Calculated properties

Ca<sub>4</sub>Ru<sub>2</sub>O<sub>9</sub> (calcium ruthenium oxide) in P2<sub>1</sub>/c, #14
functional: DFT-r2SCAN
nearest-neighbour Ru–O distance: 1.88 angstrom
nearest-neighbour Ca–O distance: 2.23 angstrom

GaAl<sub>2</sub>As<sub>3</sub> (gallium aluminum arsenide) in Cc, #9, arsenic vacancy, 4a position with (x, y, z) = (0.37, 0.42, 0.12)
functional: DFT-HSE06
(−/2−) double acceptor level above the valence band: 1.84 eV
(−/2−) double acceptor level below the conduction band: 0.24 eV
(2−/3−) triple acceptor level above the valence band: 1.97 eV
(2−/3−) triple acceptor level below the conduction band: 0.11 eV

Ba<sub>3</sub>In<sub>2</sub>O<sub>6</sub> (barium indium oxide) in I4/mmm, #139, fluorine incorporated on the oxygen sublattice, crystallographic site 4e, x/a = 0, y/b = 0, z/c = 0.3
functional: DFT-HSE06
(+/0) donor level above the valence band: 2.09 eV
(+/0) donor level below the conduction band: 0.01 eV

W-Mo compound W<sub>3</sub>Mo in Fm-3m, #225, (100) face, terminated by WMo over 2 W
functional: DFT-r2SCAN
workfunction: 4.0 eV